r²SCAN+rVV10 run on tetragonal Br2 Pd2 Se1 [No. 141] finished: electron effective mass in the ab plane = 1.9 m0, effective mass of electrons along the crystallographic c axis = 0.45 m0
DFT-r2SCAN run on tetragonal MnCuAs finished: principal EFG component Vzz at the Mn site = -1.10 ×10²¹ V/m², EFG asymmetry parameter η at the Mn site = 0.00, magnitude of the Mn quadrupole coupling constant = 8.79 MHz, highest zero-field quadrupole resonance frequency of the Mn nuclei = 2.64 MHz, principal EFG component Vzz at the Cu site = -0.59 ×10²¹ V/m², EFG asymmetry parameter η at the Cu site = 0.00
DFT-r2SCAN run on LaPd2SbAs [P4/nmm] finished: interband contribution to ε2 at 0.5 eV = 59, interband contribution to ε2 at 0.75 eV = 47, interband contribution to ε2 at 1 eV = 35, interband contribution to ε2 at 1.25 eV = 20, interband contribution to ε2 at 1.5 eV = 13, interband contribution to ε2 at 2 eV = 15
DFT-r2SCAN run on orthorhombic ordered Hf0.5Ti0.5Cu2 [No. 65] finished: partial DOS of Hf 5d states at EF per eV and Hf atom = 0.42, partial DOS of Ti 3d states at EF per eV and Ti atom = 0.70, partial DOS of Cu 3d states at EF per eV and Cu atom = 0.044
DFT-r2SCAN run on triclinic Cs1 F7 H1 I1 [No. 2] finished: nearest-neighbour bond length d(H–F) = 1.00 Å, nearest-neighbour bond length d(I–F) = 1.87 Å, nearest-neighbour bond length d(Cs–F) = 2.96 Å
DFT-r2SCAN run on tetragonal Ca1 Mo2 O8 Sr1 [No. 119] finished: mh (∥ ab) = 5.4 m0, hole eff. mass (c direction) = 9.3 m0
DFT-r2SCAN run on Cs2KAg2F7 [I4/mmm] finished: abs. cross section per particle volume (small sphere in water, 400–700 nm) = 6.1 μm²/μm³, abs. cross section per particle volume (small sphere in water, 700–1350 nm) = 44 μm²/μm³
r²SCAN+rVV10 run on cubic Au3 Bi4 Nd3 [No. 220] finished: n(Bi 6p) per atom summed over filled states = 3.6, occupied Bi 6p band center relative to the valence band maximum = -2.44 eV
DFT-r2SCAN run on tetragonal Ag3 Ga1 Sr2 Zn4 [No. 115] finished: interband contribution to ε2 at 0.5 eV = 96, interband contribution to ε2 at 0.75 eV = 50, interband contribution to ε2 at 1 eV = 44, interband contribution to ε2 at 1.25 eV = 34, interband contribution to ε2 at 1.5 eV = 23, interband contribution to ε2 at 2 eV = 15
DFT-r2SCAN run on tetragonal F1 Na2 Nb1 O3 [No. 129] finished: energy separation between the two highest valence bands = 0.00 eV
r²SCAN+U+rVV10 shifted to the HSE06 gap run on trigonal Cl8 Fr3 Mn2 Na1 [No. 164] finished: lowest photon energy with direct absorption coefficient α_dir ≥ 1 μm⁻¹ = 5.40 eV, calculated absorption threshold measured from the band-gap energy = 0.11 eV, lowest photon energy with direct absorption coefficient α_dir ≥ 10 μm⁻¹ = 6.72 eV, α_direct at λ = 589 nm = 0.00 per μm, η_max of an ideal 0.5 μm thick solar cell (direct transitions only) = 0.0 %
r²SCAN + SOC run on triclinic Cu7 K1 S4 [No. 1] finished: valence-band spin splitting = 10 meV, linear spin-splitting coefficient for holes = 0.20 eV Å, CB spin splitting = 0.00 meV